HSE06 at r²SCAN's lattice run on 4H-carborundum, O on the C site (O_C), 4H polytype, charge 0, Cs symmetry, atom: the defect's O, with 2 Si as neighbours finished: largest wavenumber from the one-atom partial Hessian (rest of the lattice frozen) = 800 1/cm
DFT (r2SCAN) run on Hf-doped wurtzite AlN with Hf on 6.25% of cation sites and charge-compensating vacancies on 2.08% of cation sites, stress-free, one quasi-random Al44Hf3N48 cell (remark: the same calculation in r2SCAN+rVV10 missed its lab check) finished: thickness-extensional coupling factor squared, k_t² = 8.5 %
HSE06 on r²SCAN geometries run on amorphous In-Ga-Zn oxide (In:Ga:Zn = 4:2:3), O atom (bonded to 2 In and 2 Zn; 3.14 Å from the defect) at an O vacancy holding one H (charge +1; as H on metal; the missing O was bonded to 3 In and 1 Zn; nearest metals In at 1.9 Å, Zn at 2.0 Å, In at 2.5 Å, In at 3.1 Å and Zn at 3.5 Å) (remark: such values missed their lab check; a learned potential made the glass) finished: oxygen-17 quadrupolar coupling C_Q = 2.92 MHz
DFT (r2SCAN) run on Σ5 (310)[001] symmetric tilt grain boundary in bcc Mo, pulled along its normal at 0 K with the lateral lattice held, 52-site bicrystal 5.2 Å across at its narrowest with boundaries 13 Å apart, 450 eV cutoff, strain counted from the clean bicrystal's length (remark: not fully relaxed) finished: centre-to-nearest-nucleus radius of the biggest void at 12% elongation = 2.9 Å, largest lateral slip between neighbouring atoms (at 12% strain) = 0.8 Å
DFT-LDA run on wurtzite Al0.75Sc0.25N with Si on 6.25% of the cation sites and compensating vacancies on 2.08% of the cation sites, (0001) film at +1% biaxial strain, one quasi-random Al32Sc12Si3N48 cell (remark: not checked against measurements) finished: stiffened longitudinal acoustic velocity along c = 8.80 km s⁻¹
hybrid DFT (HSE06) run on free-standing 1T-SnS2 monolayer with Pd at the S site (remark: such sites, shapes and spins missed their lab check) finished: total spin moment, charge state 0 = 0.0 Bohr magnetons, shortest Pd–Sn bond length, charge state 0 = 2.62 Å, Bader charge of Pd for the defect in charge state 0 = -0.40 e, total spin moment, charge state -1 = 1 Bohr magnetons, shortest Pd–Sn bond length, charge state -1 = 2.53 Å, Bader charge of Pd for the defect in charge state -1 = -0.26 e
optB88-vdW//rev-vdW-DF2 run on AlCl3F adsorbed on the Al-terminated Al3Ti(110) surface (remark: the same calculation in rev-vdW-DF2 missed its lab check; some starts fell apart, so it may be short-lived) finished: E_f (vs. Al(s), HCl(g), HF(g), H2(g)) = -6.91 eV
r²SCAN+rVV10 run on monoclinic (P21/c) HfO2 with In on 6.25% of the cation sites and compensating vacancies on 1.56% of the O sites, clamped to the polar phase's (111) plane at -2% biaxial strain, in its own lowest orientation, one quasi-random Hf30In2O63 cell (remark: the monoclinic phase is strongly distorted) finished: effective coordination number (ECN) of In = 5.5, mean interatomic distance from In to its bonded neighbors = 2.131 Å, effective coordination number (ECN) of Hf = 6.3, mean interatomic distance from Hf to its bonded neighbors = 2.108 Å, effective coordination number (ECN) of O = 3.3, mean interatomic distance from O to its bonded neighbors = 2.112 Å